Calculated properties

* hexagonal MoP [P-6m2], unsupported (0001) film with a thickness of 4.93 nm, made, 31 atomic layers, both faces Mo-terminated, 300 K, current along [11-20]: PBEsol + non-self-consistent spin-orbit coupling on rescaled r2SCAN geometries (remark: not checked against measurements) ballistic conductance per unit width 38.1 G₀/nm, Sharvin conductance per unit area 0.603 ×10¹⁵ S/m², specific ballistic conductance (G/A) divided by its bulk value 0.961, fraction of bulk conductivity at the same constant scattering time 0.768
* gaseous Ru(OMe)2, name: dimethoxoruthenium: ωB97M-V//ωB97X-D3(BJ) (remark: not checked against measurements) vertical IP 8.39 eV, electron affinity at the fixed neutral geometry 1.36 eV, electron affinity E(optimized neutral) − E(optimized anion) 1.54 eV, anion vertical electron detachment energy (VEDE) 1.66 eV
* monoclinic InGaZnO4 [P2/m], vacancy-tin pair (Va_Zn–Sn_Ga), with its cations ordered, in its lowest form at each charge: r2SCAN (remark: not checked against measurements) defect relaxation volume in charge state -1 at EF = E_VBM 5.8 Å3, relaxation volume for q = -1, EF at the CBM 2.7 Å3, linear strain dependence of the formation energy under in-plane biaxial tension on (001), defect charge -1, Fermi level pinned at the valence band edge -136 meV/%, formation energy strain slope, uniaxial tension ∥ [100], q = -1, EF − E_VBM = 0 -42 meV/%
* Cu-Cu contact between fcc (111) faces with interfacial O at 45.2 at/nm², listed from the bottom up, close-packed rows parallel, the two leads aligned: r2SCAN + Landauer transport (remark: this method missed its lab check on sharp joins of pure metals; an idealized interface; a lower structure may exist) area-specific resistance 25.1 fΩ m², average reflection probability R 96.6 %, Landauer conductance per unit area 0.03847 ×10¹⁵ S/m²
* cubic IrAl [Pm-3m], unsupported (110) film with a thickness of 0.42 nm, made, 2 atomic layers: r2SCAN density of states at the Fermi level 0.620 states/(eV atom)
* [Hf(C2H5NO2)(OH)4(H2O)] = [Hf(C2H4NO2)(OH)4]⁻ + H2O + H⁺ in water, ligand, in any protonation state: glycinate: LC-ωPBE-D3(BJ)/SMD//B3LYP-D4 with no outer waters and a literature proton hydration energy (remark: the same calculation in ωB97M-V/SMD missed its lab check; the method's mean absolute error on like measurements is 4.1 log units) acid dissociation exponent at 25 °C 5.2
* monoclinic ZrO2 [P21/c], C migration by the interstitial mechanism, path: the lowest for long-range travel along one line, charge +4: PBEsol (remark: a rival form or path lies close; not checked against measurements) ΔP_min, lowest principal value of the transition-state elastic dipole tensor less the orientational average of the ground-state one (P > 0 for expansion) -19.9 eV, middle eigenvalue of ΔP = P_saddle − ⟨P_ground state⟩, with ⟨ ⟩ the average over orientations (positive for lattice expansion) -8.8 eV, maximum eigenvalue of the elastic dipole difference P_saddle − ⟨Pgs⟩, with ⟨ ⟩ the average over orientations (positive = expansive) 10.7 eV
* Zn,W-codoped polar orthorhombic ZrO2 (Pca2₁) with 3.12% Zn and 3.12% W on the cation sites, stress-free, one quasi-random Zr30ZnWO64 cell: r2SCAN+rVV10 mean qB(Zn) 1.41 e, mean qB(Zr) 2.69 e, mean qB(W) 3.14 e, mean qB(O) -1.33 e